Calculated properties

| Formula | Space group | System | Theory | Remark | Result |
|---|---|---|---|---|---|
| gaseous TiHCl2⁺ | - | singlet, cation of: dichlorohydridotitanium | ωB97X-D3(BJ) | a ground state's spin is unsure | Ti–H distance 1.625 Å; central atom–ligand distance d(Ti–Cl) 2.085 Å; angle between two Ti–Cl bonds 112 deg; Cl-Ti-H bond angle 97 deg |
| Hf(NH)I4 adsorbed on Hf/N-terminated HfN(100) | - | - | rev-vdW-DF2 | the program warned about an electronic state | length of the N–H bond in the adsorbed state 1.02 Å |
| clean Mo(110) surface | - | tetrakis(dimethylamido)hafnium adsorbed on a full inhibitor layer of pyridine (bound by pyridine → C5H4N* + ½ H2; 4.6 per nm²), cell footprint 1.54 nm², gas pressure set to 10 Pa | transition-state theory on rev-vdW-DF2//r²SCAN+rVV10 | not checked against measurements; with estimated vibrations | log10 of the equilibrium fractional coverage by the intact molecule at 250 °C, ignoring reactions -10.4 |
| monoclinic HfO2 | P21/c | complex of a fluorine dopant on an oxygen site and an interstitial hydrogen atom (F_O–H_i), charge +1, spin 1/2, on the O site with 3 Hf at a mean 2.08 Å, about C1 symmetry, nucleus: H with 1 O at 0.98 Å and 1 Hf at 2.34 Å, part of the defect, 2.34 Å from the atom with the most spin | PBEsol on HSE06 geometries | this charge is never the stable one | isotropic ¹H HFCC a_iso 6.04 MHz; ¹H anisotropic hyperfine constant b (A∥ = a + 2b) 1.71 MHz; site spin magnetisation (Voronoi-cell integration) 0.011 electrons |
| NO adlayer on the Ni-terminated δ-Ni2Si(100) surface (lattice parameters b < a < c) | - | in-plane cell area 1.05 nm² | optB88-vdW//rev-vdW-DF2 | not checked against measurements; the surface itself rearranges; at best metastable in rev-vdW-DF2 | mean adsorption energy (per adsorbate, negative for favorable adsorption) at a surface density of 15.3 nm⁻² -1.26 eV |
| amorphous InGaZnO4 | - | O atom (bonded to 1 In, 2 Ga and 1 Zn; 3.33 Å from the defect) at an O vacancy holding one H (charge -1; as H on metal; the missing O was bonded to 2 In, 1 Ga and 1 Zn; nearest metals In at 1.6 Å, In at 2.0 Å, Zn at 2.2 Å, Ga at 3.3 Å and Ga at 3.4 Å) | r2SCAN meta-GGA | such values missed their lab check; a learned potential made the glass; metals trap two of the electrons, and in HSE06 such forms are almost never as stable as charge +1 | electric quadrupole coupling constant C_Q of the O-17 nucleus 3.14 MHz; ηQ 0.70 |
| amorphous In-Ga-Zn oxide (In:Ga:Zn = 3:1:2) | - | O atom (bonded to 3 In at 2.03 to 2.10 Å), defect-free, quenched sample 5 | r2SCAN meta-GGA | such values missed their lab check; a learned potential made the glass | electric quadrupole coupling constant C_Q of the O-17 nucleus 5.49 MHz; ηQ 0.40 |
| Si0.5Ge0.5(100)-(2×1), with one H on each dimer atom | - | aniline adsorbed, 1.22 nm² cell | r²SCAN+rVV10 | not checked against measurements; one random arrangement of the alloy | molecular E_ads, negative for exothermic adsorption -0.40 eV |
| gaseous [(MgF2)2]⁺ | - | doublet, cation of: magnesium difluoride dimer | ωB97X-D3(BJ) | - | Mg–Mg distance 2.604 Å; minimum internuclear distance r_min(Mg–F) 1.888 Å |
| inward diffusion of S at the Al-terminated RuAl(100) surface | - | 1.4 S atoms/nm², from its most stable site up to 2.15 Å deep to that 2.15 to 4.3 Å deep | r²SCAN+rVV10 + harmonic transition-state theory on rescaled rev-vdW-DF2 geometries and vibrations | not checked against measurements; a host atom moved far off its site; metastable, as a structure with a displaced host atom lies over 1 eV lower; the saddle leads to a state with a displaced host atom | log10 of the rate coefficient in 1/s at 200 °C -0.8; log10 of the rate coefficient in 1/s at 300 °C 1.5; log10 of the rate coefficient in 1/s at 400 °C 3.2 |
| bare Ag(111) surface | - | ordered monolayer of the phosphonic acid C4H11O3P (R-PO(OH)2 → RPO3H* + ½ H2, R = butyl), molecules packed at 3.97 per nm², 2 to a cell | rev-vdW-DF2 | not checked against measurements | reaction energy per molecule relative to the uncoated surface and gas-phase molecules (negative = favorable) -1.39 eV; reaction energy per unit area relative to the uncoated surface and gas-phase molecules (negative = favorable) -5.5 eV/nm²; bare-surface work function Φ0 4.80 eV |
| gas-phase fragmentation of SiF2Br2⁺ to F⁺ and neutral SiFBr2 | - | - | ωB97M-V//ωB97X-D3(BJ) | not checked against measurements | fragmentation energy at 0 K 13.14 eV |
| ligand-exchange intermediate for YCl3(g) + Al(CH3)3(g) → Y(CH3)Cl2(g) + Al(CH3)2Cl(g) | - | S = 0, new bonds formed and old bonds not yet broken | PBE0-D3(BJ)//ωB97X-D3(BJ) | not checked against measurements | ΔH_298 with respect to the isolated reactants -141.5 kJ/mol |
| the gas-phase reaction Nb(NEtMe)5 + NH3 → Nb(NH2)(NEtMe)4 + HNEtMe | - | - | PBE0-D3(BJ) | not checked against measurements | reaction enthalpy at 298 K -3.6 kJ/mol; reaction entropy change at 298 K, 1 bar 57 J/(mol K) |
| F-43m InAs host with bismuth incorporated at 1.56% of the arsenic lattice positions (2.8×10²⁰ cm⁻³) | - | neutral dopants in a periodic supercell, lattice constants fixed at the undoped r2SCAN+rVV10 values, without SOC | LAK on r²SCAN geometries | the same calculation in HSE06 missed its lab check | computed Eg(doped) − Eg(undoped), taken between host-like band edges -0.040 eV |
| clean Rh(111) surface | - | O atom (in O2; bonded to O, and to 2 Rh of the surface) of reacted O3 (split into O (on Rh) and O2 (on Rh)), 1.01 nm⁻² coverage | r²SCAN on r²SCAN+rVV10 geometries | other products may be lower | O Bader charge (ground state) -0.39 e; QTAIM charge of O in the presence of the core hole, including the hole's charge -0.33 e; screening electrons gained by the adsorbate with the core hole (Bader count, which overstates charge transfer) 0.87 |
| reaction MoF6* + SiH3* → MoF5* + SiH3F* on Si-terminated hexagonal MoSi2(10-11) | - | - | optB88-vdW//rev-vdW-DF2 | this method puts whole depositions too far uphill; the surface itself rearranges | reaction energy with each species adsorbed separately -0.25 eV |
| bare C54-TiSi2(001) | - | inhibitor layer of ethanol (bound by EtOH → C2H5O* + H*), 1.57 nm² cell, 0.6 molecules per nm² | r²SCAN+rVV10 | the slab has a lower form | fraction of surface area covered by the molecules' vdW spheres 0.14; diameter of the largest pinhole in the layer 10.9 Å; mean height of the topmost atoms of the molecules above the surface 4.8 Å |
| β-Ga2O3 | C2/m | lanthanum dopant on a gallium site (La_Ga), neutral defects on octahedrally coordinated Ga sites at 1×10²⁰ cm⁻³, orientation-averaged | r²SCAN + T-matrix and Boltzmann transport | this method missed its lab check | phononic thermal conductivity kph at 200 K 17.9 W/m·K; phononic thermal conductivity kph at 400 K 9.95 W/m·K; phononic thermal conductivity kph at 600 K 7.01 W/m·K |
| bimolecular gas-phase abstraction step CH3 + MoBr4 → CH3Br + MoBr3 | - | - | ωB97X-D3(BJ) | - | internuclear separation of the reacting Mo–Br bond in the first reactant 2.36 Å; Mayer bond index for the Mo-Br bond that reacts in the first reactant 1.17; Hirshfeld charge q_Mo in reactant 1 0.49 e |
| Ru(0001)-(2×2) with 0.25 ML of O in hcp sites | - | O atom (bonded to C and Si; one of 2 alike) of intact adsorbed Si(OEt)4, 0.99 nm⁻² coverage | r²SCAN ΔSCF on r²SCAN+rVV10 geometries | not checked against measurements; the hole is probably overscreened in this small cell | core-level O 1s binding-energy shift (relative to O bonded to C and Si in gaseous Si(OEt)4, after adding the adsorbate-free surface's work function) 0.26 eV; final-state (screening) part of the O 1s shift (relative to O bonded to C and Si in gaseous Si(OEt)4, after adding the adsorbate-free surface's work function) -1.51 eV |
| amorphous SiO2 film surface with an areal OH density of 4.1/nm² | - | tetrakis(dimethylamido)hafnium adsorbed on a full inhibitor layer of CF3COOH (bound by CF3COOH + OH* → C2O2F3* + H2O; 3.4 per nm²), less one molecule per cell,, A = 1.45 nm² per cell | transition-state theory on optB88-vdW//r²SCAN+rVV10 | not checked against measurements; one patch of a glass that a learned potential made; the slab has a lower form; with estimated vibrations | log10[k_des,mol (s⁻¹)] at 150 °C 8.6; log10[k_des,mol (s⁻¹)] at 250 °C 10.6; log10[k_des,mol (s⁻¹)] at 350 °C 11.9 |
| free-standing brookite TiO2(100) slab with 6 cation layers | - | 1 oxygen per 28 Å² of each face exchanged for 2 fluorine apiece, indices for lattice parameters 9.2, 5.4 and 5.1 Å | r²SCAN on r²SCAN+rVV10 geometries | not checked against measurements | E_surf (mean of both faces, relative to the crystal and free HF and H2O at 0 K) 0.12 J/m²; energy of the exchange reaction between the bare film and HF, evolving H2O, per O replaced by 2 F (negative if exothermic) -1.795 eV; absolute vacuum-level difference between the two surfaces 0.00 eV |
| (0001) surface of β-Si3N4 terminated by Cl (6.0 nm⁻²) and NH (6.0 nm⁻²) | - | etch step (*N)2(*NH)SiCl + HF(g) → (*N)2(*NH)SiF + HCl(g) (HF replacing Cl), simulation cell of 1.50 nm² | HSE06-D3(BJ)//r²SCAN+rVV10 | not checked against measurements | adsorption energy of the pre-reaction complex (negative if exothermic) -0.17 eV; reaction energy from separated reactants to separated products -0.46 eV; final-state energy relative to the separated reactants (products still adsorbed) -0.70 eV; E_des of the gaseous product 0.24 eV |